1. GaAlO₃, (100)-oriented film, about 12 Å thick (on the ordered crystal's own axes): HSE06@PBE valence band maximum below the vacuum level 8.16 eV
2. In₂AlPSb₂ (Imm2), (010) facet, 8.8 Å film: HSE06 hybrid DFT valence band maximum below the vacuum level 4.92 eV